Calculated properties

Formula & Space group & System & experiment & Method & Remark & Result \\
\hline
(0001)-oriented Ac5Pb3Ge surface & #193 & - & - & r2SCAN meta-GGA & - & surface energy γ 0.69 J/m^2 \\
TiTa3CoOs3Sb4 & R3m & (01-15) surface, no spin & - & r2SCAN meta-GGA & may be polar & surface energy γ 2.14 J/m^2 \\
K2Se3 (potassium triselenide) & #36 & - & - & r2SCAN+rVV10 & - & formation energy per atom -0.96 eV/atom \\
LiMg2SbP & #63 & - & - & DFT-LDA & - & formation energy per atom -0.55 eV/atom \\
Na2PdC4 & #12 & - & - & HSEsol & - & volume per atom 15.2 Å^3/atom \\
AlN (aluminum nitride) & #58 & - & - & r2SCAN meta-GGA & - & magnetic moment 0.00 Bohr magnetons per atom \\
(0001)-oriented Sm4Ti3O12 surface & #148 & - & - & r2SCAN meta-GGA & 4f levels left out & valence band maximum below the vacuum level 6.13 eV \\
CsNa2Sn2Cl7 & Fmm2 & - & - & r2SCAN meta-GGA & - & incompressibility 12 GPa \\
(SF3)(BF4) (trifluorosulfonium tetrafluoroborate) & #195 & - & - & r2SCAN+rVV10 & - & D_calc 2.23 g cm⁻³; signed distance to the hull of all other phases (positive above) 19 meV per atom; cohesive energy per atom 4.06 eV/atom \\
YTe2Se & #63 & - & - & vdW-DF3-opt2 & - & magnetic moment 0.00 Bohr magnetons per atom \\
olivine-type Mg2GeS4 & - & - & - & HSE06 hybrid DFT & - & calculated lowest direct bandgap 3.61 eV \\
Cu3GaS4 & #121 & - & - & r2SCAN, for the best-conducting or the mean polarisation & - & energy of the lowest-lying plasmon mode for the most conducting or the mean polarization 1.94 eV \\
Ca5Zr3Nb2C4O6 & R-3m & - & - & r2SCAN meta-GGA & - & D_calc 5.21 g cm⁻³; signed distance to the hull of all other phases (positive above) 50 meV per atom; cohesive energy per atom 6.62 eV/atom; electronic DOS g(EF) 0.16 per eV per atom \\
rock-salt indium(III) phosphide & - & spin-orbit: if heavy & - & r2SCAN with the coupling to phonons & - & linear specific heat coefficient γel (r2SCAN, incl. any SOC correction) 5.54 mJ/(mol K²) \\
MgSb2I2 & P-3m1 & temperature: 600, bands: hse06, carriers: holes, doping: 19 & - & r2SCAN's bands fitted to HSE06's (with spin-orbit coupling) & - & Eg of the adopted band structure in HSE06 with spin-orbit interaction 1.51 eV \\
HgGe3Si4As2 & #5 & - & - & r2SCAN+rVV10 & - & shear modulus G 49 GPa; Young's modulus 122 GPa \\
TlBi2 & P6/mmm & - & - & r2SCAN+rVV10 & - & volume per atom 31.2 Å^3/atom \\
(001)-oriented YSbO4 surface & #2 & - & - & r2SCAN meta-GGA & - & valence band maximum below the vacuum level 5.78 eV \\
Li4ZnGa2 & #63 & - & - & r2SCAN, Reuss's bound at 300 K & - & r2SCAN Reuss-averaged bulk modulus at 300 K 36.3 GPa \\
Li2S (lithium sulphide) & #194 & - & - & HSE06 hybrid DFT & - & calculated lowest direct bandgap 4.68 eV \\
cubic ReO3 & Pm-3m & (111) surface & ReO3 (Pm-3m): work function 6.75 eV (polycrystalline thin film) & r2SCAN meta-GGA & - & E_vac − EF 6.07 eV \\
Sr3PbHf4Ge4O20 & #5 & - & - & HSE06 hybrid DFT & - & calculated Eg^SOC 5.05 eV \\
LiAl2O4H & R-3m & - & - & r2SCAN meta-GGA & - & volume per atom 7.9 Å^3/atom \\
La2Si2As2P3H & #4 & - & - & DFT (PBEsol) & - & formation energy per atom -0.70 eV/atom \\